(010)-oriented ZnLaCsTe3 surface in Cmcm by r2SCAN meta-GGA -> valence band maximum below the vacuum level 3.36 eV